DFT results

r2SCAN+rVV10 predicts that Ge3Sc10Te3 in P-62m has an elongation of the Wulff shape of 1, a particle flatness (Wulff model) of 1.12, a percentage area of the main crystallographic form in the equilibrium habit of 44 %, an area-weighted mean surface energy from the Wulff construction of 1.166 J/m^2, an energy of formation for a particle 5 nanometres in size of -0.755 eV per atom and a sphericity of the Wulff shape of 0.94.

r2SCAN+rVV10 predicts that As3GeLi5 in C2/c has an elongation of the Wulff shape of 1.15, a particle flatness (Wulff model) of 1.06, a percentage area of the main crystallographic form in the equilibrium habit of 54 %, an area-weighted mean surface energy from the Wulff construction of 0.432 J/m^2, an energy of formation for a particle 5 nanometres in size of -0.528 eV per atom and a sphericity of the Wulff shape of 0.85.

r2SCAN+rVV10 predicts that GaNdO7Si2 in P2_1/c has an elongation of the Wulff shape of 1.258, a particle flatness (Wulff model) of 1.19, a percentage area of the main crystallographic form in the equilibrium habit of 18 %, an area-weighted mean surface energy from the Wulff construction of 1.47 J/m^2, an energy of formation for a particle 5 nanometres in size of -2.942 eV per atom and a sphericity of the Wulff shape of 0.92.

r2SCAN+rVV10 gives BS5Ta4 in C2/m an elongation of the Wulff shape of 1.73, a particle flatness (Wulff model) of 1.33, a percentage area of the main crystallographic form in the equilibrium habit of 43 %, an area-weighted mean surface energy from the Wulff construction of 0.76 J/m^2, an energy of formation for a particle 5 nanometres in size of -1.046 eV per atom and a sphericity of the Wulff shape of 0.82.

r²SCAN gives Ti5C3As2 in R-3m an elongation of the Wulff shape of 1.22, a particle flatness (Wulff model) of 1, a percentage area of the main crystallographic form in the equilibrium habit of 52.7 %, an area-weighted mean surface energy from the Wulff construction of 1.61 J/m^2, an energy of formation for a particle 5 nanometres in size of -0.841 eV per atom and a sphericity of the Wulff shape of 0.90.

r²SCAN gives N6Ta5 in P6_3/mcm an elongation of the Wulff shape of 1, a particle flatness (Wulff model) of 1.02, an area-weighted mean surface energy from the Wulff construction of 2.184 J/m^2, an energy of formation for a particle 5 nanometres in size of -1.120 eV per atom and a sphericity of the Wulff shape of 0.95.

r2SCAN+rVV10 predicts that LuNi in Pnma has an elongation of the Wulff shape of 1.04, a particle flatness (Wulff model) of 1.04, a percentage area of the main crystallographic form in the equilibrium habit of 22 %, an area-weighted mean surface energy from the Wulff construction of 1.687 J/m^2, an energy of formation for a particle 5 nanometres in size of -0.212 eV per atom and a sphericity of the Wulff shape of 0.96.

r2SCAN+rVV10 predicts that BaSrLaBiO6 in P-1 has an elongation of the Wulff shape of 1.04, a particle flatness (Wulff model) of 1.04, a percentage area of the main crystallographic form in the equilibrium habit of 15 %, an area-weighted mean surface energy from the Wulff construction of 1.11 J/m^2, an energy of formation for a particle 5 nanometres in size of -2.508 eV per atom and a sphericity of the Wulff shape of 0.94.

r2SCAN+rVV10 predicts that kotulskite (PdTe) in P63/mmc (remark: with most of the surface rearranged) has an elongation of the Wulff shape of 1.17, a particle flatness (Wulff model) of 1, an area-weighted mean surface energy from the Wulff construction of 0.651 J/m^2, an energy of formation for a particle 5 nanometres in size of -0.249 eV per atom and a sphericity of the Wulff shape of 0.93.

r²SCAN gives GeHfV in I4/mmm an elongation of the Wulff shape of 1.01, a particle flatness (Wulff model) of 1, an area-weighted mean surface energy from the Wulff construction of 2.09 J/m^2, an energy of formation for a particle 5 nanometres in size of -0.410 eV per atom and a sphericity of the Wulff shape of 0.93.

r²SCAN gives O12Sc6W in R-3 an elongation of the Wulff shape of 1, a particle flatness (Wulff model) of 1.26, a percentage area of the main crystallographic form in the equilibrium habit of 52 %, an area-weighted mean surface energy from the Wulff construction of 1.093 J/m^2, an energy of formation for a particle 5 nanometres in size of -3.454 eV per atom and a sphericity of the Wulff shape of 0.87.

r2SCAN+rVV10 predicts that LaCuZn3 in Cmcm has an elongation of the Wulff shape of 1, a particle flatness (Wulff model) of 1.02, a percentage area of the main crystallographic form in the equilibrium habit of 26 %, an area-weighted mean surface energy from the Wulff construction of 1.277 J/m^2, an energy of formation for a particle 5 nanometres in size of -0.108 eV per atom and a sphericity of the Wulff shape of 0.96.

r2SCAN+rVV10 predicts that ErIn6Sc in P4/mmm has an elongation of the Wulff shape of 1, a particle flatness (Wulff model) of 1.001, an area-weighted mean surface energy from the Wulff construction of 0.94 J/m^2, an energy of formation for a particle 5 nanometres in size of -0.293 eV per atom and a sphericity of the Wulff shape of 0.94.

r2SCAN+rVV10 predicts that Sc3SiTe2 in C2/m has an elongation of the Wulff shape of 1, a particle flatness (Wulff model) of 1, a percentage area of the main crystallographic form in the equilibrium habit of 66 %, an area-weighted mean surface energy from the Wulff construction of 0.73 J/m^2, an energy of formation for a particle 5 nanometres in size of -1.055 eV per atom and a sphericity of the Wulff shape of 0.81.

r²SCAN predicts that AlGeLa3 in Fmmm has an elongation of the Wulff shape of 1.02, a particle flatness (Wulff model) of 1.012, a percentage area of the main crystallographic form in the equilibrium habit of 22 %, an area-weighted mean surface energy from the Wulff construction of 0.91 J/m^2, an energy of formation for a particle 5 nanometres in size of -0.403 eV per atom and a sphericity of the Wulff shape of 0.97.

r2SCAN+rVV10 gives defect chalcopyrite mercury indium selenide an elongation of the Wulff shape of 1.129, a particle flatness (Wulff model) of 1, a percentage area of the main crystallographic form in the equilibrium habit of 46 %, an area-weighted mean surface energy from the Wulff construction of 0.55 J/m^2, an energy of formation for a particle 5 nanometres in size of -0.452 eV per atom and a sphericity of the Wulff shape of 0.94.